DFT results

RuO(EtCp) adsorbed on Ru(10-11) was studied in r2SCAN+rVV10//rev-vdW-DF2 (remark: the same calculation in rev-vdW-DF2 missed its lab check), where its energy of formation from Ru(s), CH4(g), H2O(g) and H2(g) equals 5.58 eV.
An O atom (bonded to 2 In and 1 Ga; 3.33 Å from the defect) at interstitial H (charge -1; as a hydroxyl; nearest metals Ga at 2.6 Å, In at 2.9 Å, In at 3.0 Å, Ga at 3.8 Å and Zn at 3.8 Å) in InGaZnO4 in a low-density amorphous state at 4.75 g/cm³ was studied in LAK on r2SCAN geometries (remark: such values missed their lab check; a learned potential made the glass; metals trap two of the electrons, and in HSE06 such forms are almost never as stable as charge +1), where its oxygen-17 quadrupolar coupling C_Q equals 3.61 MHz.
The reaction 1/2 Br2(g) → Br(surface) on Br adsorbed on clean Si(100)-p(2×2) with tilted dimers, 5.1 atoms/nm² (surface area of 1.18 nm² per cell) was studied in HSE06//r2SCAN+rVV10 (remark: r2SCAN+rVV10 missed its lab check on metals), where its mean energy of reaction for building up this coverage from zero equals -2.27 eV and its mean reaction energy between 3.4 nm⁻² and this coverage equals -2.24 eV.
Within r2SCAN+rVV10, one CO2 molecule in amorphous SiO2 (at one cell's bottleneck, in a ring of 9 Si and 9 O atoms, centred 2.19 Å from the nearest atom of the undisturbed glass, closest contact C to O 2.53 Å, at the transition state) (remark: a learned potential made the glass) is found to have a sum of the net Bader charges of the molecule's atoms of -0.04 e, a longest molecular bond length of 1.170 Å, a largest single-atom displacement of the glass network of 0.59 Å and a host strain energy of 0.55 eV.
Within transition-state theory on r2SCAN+rVV10, p-toluidine adsorbed on amorphous HfO2 with 6.7 OH per nm² (1.19 nm² cell, gas at 10 Pa) (remark: not checked against measurements; one patch of a glass that a learned potential made) is found to have a log10(equilibrium coverage) of the molecularly adsorbed species at 250 °C, as a fraction of sites and with reactions neglected of -0.8.
the reaction H2* + Cl* → HCl* + H* on Mo(110) was studied in RPBE//rev-vdW-DF2 (remark: not checked against measurements), where its surface reaction energy ΔE, each adsorbate in its own cell equals 1.31 eV.